Calculations on InSnVF6 [P1] with r2SCAN+U+rVV10 and HSE06 (remark: signs depend on the cell's orientation) yield a piezoelectric strain coefficient (d21) of -0.3 pC/N, a piezoelectric strain coefficient (d22) of -4.4 pC/N, a piezoelectric strain coefficient (d23) of 3.0 pC/N, a piezoelectric strain coefficient (d24) of 5.0 pC/N, a piezoelectric strain coefficient (d25) of 15.2 pC/N and a piezoelectric strain coefficient (d26) of 13.2 pC/N.

With r²SCAN, we obtain for orthorhombic AgInS2 (remark: signs depend on the cell's orientation) a piezoelectric strain coefficient (d15) of -16.0 pC/N, a piezoelectric strain coefficient (d24) of -13.6 pC/N, a piezoelectric strain coefficient (d31) of -5.4 pC/N, a piezoelectric strain coefficient (d32) of -5.4 pC/N and a piezoelectric strain coefficient (d33) of 9.9 pC/N.

Calculations on AgInSeS [Cc] with r2SCAN+rVV10 and r2SCAN (remark: signs depend on the cell's orientation) yield a piezoelectric strain coefficient (d11) of -1.3 pC/N, a piezoelectric strain coefficient (d12) of 1.3 pC/N, a piezoelectric strain coefficient (d13) of -1.3 pC/N, a piezoelectric strain coefficient (d15) of -18.3 pC/N, a piezoelectric strain coefficient (d24) of 19.9 pC/N and a piezoelectric strain coefficient (d26) of 13.5 pC/N.

Calculations on defect stannite ZnIn2Se4 with r2SCAN+rVV10 and r2SCAN (remark: signs depend on the cell's orientation) yield a piezoelectric strain coefficient (d14) of -8.0 pC/N and a piezoelectric strain coefficient (d36) of -7.3 pC/N.

With r2SCAN+U and HSE06, we obtain for Cr4OF11 [P1, triclinic] (remark: signs depend on the cell's orientation) a piezoelectric strain coefficient (d21) of 0.3 pC/N, a piezoelectric strain coefficient (d22) of -0.2 pC/N, a piezoelectric strain coefficient (d23) of -0.2 pC/N, a piezoelectric strain coefficient (d24) of -0.4 pC/N, a piezoelectric strain coefficient (d25) of 0.3 pC/N and a piezoelectric strain coefficient (d26) of -0.3 pC/N.

Calculations on BaMg2Al2N4 [Cm, monoclinic] with r²SCAN (remark: signs depend on the cell's orientation) yield a piezoelectric strain coefficient (d11) of -0.5 pC/N, a piezoelectric strain coefficient (d12) of -0.2 pC/N, a piezoelectric strain coefficient (d13) of 0.1 pC/N, a piezoelectric strain coefficient (d15) of -0.6 pC/N, a piezoelectric strain coefficient (d24) of 0.3 pC/N and a piezoelectric strain coefficient (d26) of -1.9 pC/N.

With r²SCAN, we obtain for CuCdAlS3 [Cm, monoclinic] (remark: signs depend on the cell's orientation) a piezoelectric strain coefficient (d31) of -0.7 pC/N, a piezoelectric strain coefficient (d32) of 1.7 pC/N, a piezoelectric strain coefficient (d33) of -0.5 pC/N and a piezoelectric strain coefficient (d35) of -3.6 pC/N.

Calculations on LiFe2F6 [P42nm, tetragonal] with r2SCAN+U and HSE06 (remark: signs depend on the cell's orientation) yield a piezoelectric strain coefficient (d15) of -3.1 pC/N, a piezoelectric strain coefficient (d31) of -0.1 pC/N and a piezoelectric strain coefficient (d33) of 2.3 pC/N.

Calculations on In2S5 [Cc] with r2SCAN+rVV10 and r2SCAN (remark: signs depend on the cell's orientation) yield a piezoelectric strain coefficient (d31) of 41.3 pC/N, a piezoelectric strain coefficient (d32) of 74.5 pC/N, a piezoelectric strain coefficient (d33) of -136 pC/N and a piezoelectric strain coefficient (d35) of -69.0 pC/N.

Calculations on TaMo2O8 [Cm, monoclinic] with r2SCAN+U and HSE06 (remark: signs depend on the cell's orientation) yield a piezoelectric strain coefficient (d11) of -3.7 pC/N, a piezoelectric strain coefficient (d12) of 6.3 pC/N, a piezoelectric strain coefficient (d13) of -0.2 pC/N, a piezoelectric strain coefficient (d15) of -6.1 pC/N, a piezoelectric strain coefficient (d24) of -14.9 pC/N and a piezoelectric strain coefficient (d26) of 2.8 pC/N.

Calculations on Cu2ZnSiTe2S2 [Fmm2, orthorhombic] with r²SCAN (remark: signs depend on the cell's orientation) yield a piezoelectric strain coefficient (d15) of 1.8 pC/N, a piezoelectric strain coefficient (d24) of 0.1 pC/N, a piezoelectric strain coefficient (d31) of 0.3 pC/N, a piezoelectric strain coefficient (d32) of -0.7 pC/N and a piezoelectric strain coefficient (d33) of 2.2 pC/N.

With r2SCAN+rVV10 and r2SCAN, we obtain for HfP2S6 [R3, rhombohedral] (remark: signs depend on the cell's orientation) a piezoelectric strain coefficient (d11) of 0.0 pC/N, a piezoelectric strain coefficient (d14) of 0.3 pC/N, a piezoelectric strain coefficient (d15) of 1.9 pC/N, a piezoelectric strain coefficient (d22) of 1.1 pC/N, a piezoelectric strain coefficient (d31) of 0.0 pC/N and a piezoelectric strain coefficient (d33) of 0.0 pC/N.

Calculations on MgGaAlSe4 [I-4] with r2SCAN+rVV10 and r2SCAN (remark: signs depend on the cell's orientation) yield a piezoelectric strain coefficient (d14) of 4.3 pC/N, a piezoelectric strain coefficient (d15) of -0.3 pC/N, a piezoelectric strain coefficient (d31) of -1.3 pC/N and a piezoelectric strain coefficient (d36) of 8.4 pC/N.

With r²SCAN, we obtain for CaAl4S7 [Pmn21, orthorhombic] (remark: signs depend on the cell's orientation) a piezoelectric strain coefficient (d15) of 23.2 pC/N, a piezoelectric strain coefficient (d24) of 9.5 pC/N, a piezoelectric strain coefficient (d31) of 3.4 pC/N, a piezoelectric strain coefficient (d32) of 2.8 pC/N and a piezoelectric strain coefficient (d33) of 1.1 pC/N.

With r²SCAN, we obtain for SnGeO4 [I41md, tetragonal] (remark: signs depend on the cell's orientation) a piezoelectric strain coefficient (d15) of 1.1 pC/N, a piezoelectric strain coefficient (d31) of 0.4 pC/N and a piezoelectric strain coefficient (d33) of -0.4 pC/N.

Calculations on Sn2GeSi [I-42d] with r²SCAN (remark: signs depend on the cell's orientation) yield a piezoelectric strain coefficient (d14) of 0.6 pC/N and a piezoelectric strain coefficient (d36) of 0.6 pC/N.